Simulation summary

Task: estimate the HISS result for O-vacancy defect near the interface of an amorphous HfO2 film on amorphous In2O3 (with the Fermi level at the a-In2O3 VBM and O2 molecules as reference state, 1.0 Å into a-HfO2 from interface 1, bonds to 3 hafnium and 1 indium) (remark: one site in one model; not converged with the cell's size; a lower structure may be missing; not checked against measurements).
Answer: ΔHf (q = +2) -1.91 eV

Q: What does RPBE//rev-vdW-DF2 give for Ni(cyclo[CCHCHCHCH]) on the Al-terminated NiAl(100) surface (remark: the same calculation in rev-vdW-DF2 missed its lab check)?
A: The formation energy relative to Ni(s), CH4(g) and H2(g) is 5.60 eV.

Q: What does RPBE//rev-vdW-DF2 give for SiH3SiH2 on the Si-terminated (111) surface of NiSi2 precovered with 9.5 Cl/nm² (lateral cell area: 1.15 nm²) (remark: the same calculation in rev-vdW-DF2 missed its lab check on clean surfaces; the surface itself rearranges; the layer rearranges into a higher form than its reference, and a lower one may exist)?
A: The formation energy w.r.t. SiH4(g) + H2(g) is 1.86 eV and the ΔE_ads relative to the clean surface (positive = weaker adsorption) is 2.01 eV.

Q: What does DFT-r2SCAN give for H interstitial near Si3N4 on both polar faces of GaN (4.7 Å into the amorphous Si3N4 from interface 2, the N face, (000-1), of GaN against Si3N4, bonded to 1 N at charge +1, bonded to 1 Si at charge -1, Fermi level at the VBM of GaN, against H2 molecules) (remark: one site in one model; not checked against measurements)?
A: The ΔHf (q = +1) is -2.43 eV and the ΔHf (q = -1) is 2.60 eV.

Task: estimate the optB88-vdW//rev-vdW-DF2 result for Al(CH3)2 on the Al-terminated (110) surface of Al3Ta precovered with 17.9 Ta/nm² (lateral cell area: 1.4 nm²) (remark: the same calculation in rev-vdW-DF2 missed its lab check on clean surfaces).
Answer: formation energy relative to Al(s), CH4(g) and H2(g) -1.23 eV and ΔE_ads relative to the clean surface (positive = weaker adsorption) -1.78 eV

Q: What does RPBE on r²SCAN geometries give for a neutral Ni-site vacancy (V_Ni) in Ni2Al3 intermetallic (space group P-3m1) (remark: not checked against measurements)?
A: The E_form vs. elemental bulk Ni is 1.93 eV.

Q: What does DFT-HSE06 give for a Si vacancy near the interface of HfO2/SiO2 on Si(110) (2.8 Å into the Si from interface 1, the upper (110) face of Si against SiO2, at a site bonded to 4 Si, Fermi level at the VBM of Si, against Si) (remark: one site in one model; includes a wider rearrangement of the stack; not converged with the cell's size; not checked against measurements)?
A: The ΔHf (q = +2) is 2.61 eV.

Q: What does DD-PBE0 give for a-In-Zn-O (In:Zn = 1:3) containing an O_i defect (site hosting a peroxide (O–O) dimer at q = 0, O neighbours Zn at 1.98, 2.04, 2.42 Å and O neighbours Zn at 1.98, 2.04 Å, n-type limit with EF at the CBM, O chemical potential from ½O2) (remark: a learned potential made the glass; not checked against measurements, and a related check on crystals missed; one site in one model; includes a lasting rearrangement of the glass)?
A: The charged-state formation energy (q = -2) is -1.05 eV.

Task: estimate the DFT-r2SCAN result for interstitial Ga near the amorphous-SiO2-on-amorphous-InGaZnO4 interface (model 2) (2.3 Å into the amorphous SiO2 from interface 2, bonded to 4 O at charge +3, bonded to 1 O at charge +1, Fermi level at the VBM of amorphous InGaZnO4, against α-Ga) (remark: one site in one model; not checked against measurements).
Answer: ΔHf (q = +1) -1.50 eV

Task: estimate the rev-vdW-DF2 result for atomic B adsorbed on Mo(321) precovered with 16.2 B per nm² (1.11 nm² cell) (remark: this method missed its lab check on clean surfaces; the search may have missed a lower arrangement of the layer).
Answer: formation energy w.r.t. BH3(g) + H2(g) -1.14 eV and ΔE_ads relative to the clean surface (positive = weaker adsorption) 0.20 eV

Task: estimate the DFT-r2SCAN result for an As vacancy in the interface region of Al2O3 on As-terminated GaAs(001) (6.5 Å into the GaAs from interface 1, the upper As-terminated (001) face of GaAs against Al2O3, at a site bonded to 4 Ga, Fermi level at the VBM of GaAs, against grey As) (remark: one site in one model; the defect moves or rebonds away from this site; not converged with the cell's size; not checked against measurements).
Answer: ΔHf (q = -2) 4.69 eV and ΔHf (q = -3) 5.04 eV

Q: What does DFT-r2SCAN give for an O vacancy near the interface of SiO2 with the polar basal-plane faces of 4H-SiC, model 3 (C-face (000-1) 4H-SiC/a-SiO2, 4.4 Å into the SiO2 from interface 2, 2 Si neighbours at the site, Fermi level at the top of the 4H-SiC valence band, with respect to O2 molecules) (remark: one site in one model; not checked against measurements)?
A: The ΔHf (q = +2) is 7.13 eV, the ΔHf (q = +1) is 7.19 eV and the ΔHf (q = 0) is 5.39 eV.

Q: What does HISS give for a near-interface H_i at the GaN(0001)/HfO2 interface (2.4 Å into the GaN from interface 2, the N face, (000-1), of GaN against HfO2, bonded to 1 N at charge +1, bonded to 3 Ga at charge -1, Fermi level at the VBM of GaN, against H2 molecules) (remark: one site in one model; its depth differs with its charge; not checked against measurements)?
A: The ΔHf (q = +1) is -3.13 eV.

Task: estimate the RPBE//rev-vdW-DF2 result for SiHCl2 on the Si-terminated (10-12) surface of NbSi2 precovered with 5.2 I/nm² (lateral cell area: 1.53 nm²) (remark: the same calculation in rev-vdW-DF2 missed its lab check on clean surfaces).
Answer: energy of formation from HCl(g), SiH4(g) and H2(g) -1.03 eV and ΔE_ads relative to the clean surface (positive = weaker adsorption) 0.52 eV

Q: What does DFT-HSE06 give for a-In-Zn-O (In:Zn = 2:1) containing an O_i defect (site where it relaxes to a peroxide ion in the 0 charge state, one O coordinated to In at 2.11 and 2.23 Å, the other to Zn at 1.97 Å and In at 2.20 Å, Fermi level at the CBM, relative to ½O2) (remark: a learned potential made the glass; not checked against measurements, and a related check on crystals missed; a single hole may be bound too weakly; one site in one model; includes a lasting rearrangement of the glass)?
A: The charged-state formation energy (q = -1) is 0.24 eV.

Task: estimate the HISS result for interstitial O near the interface of SiO2 on Si0.5Ge0.5(001) strained to Si (0.8 Å into the Si0.5Ge0.5 from interface 2, bonded to 2 Si at charge 0, bonded to 2 Si at charge -2, Fermi level at the VBM of Si0.5Ge0.5, against O2 molecules) (remark: one site in one model; the defect moves or rebonds away from this site; not converged with the cell's size; not checked against measurements).
Answer: ΔHf (q = 0) -4.38 eV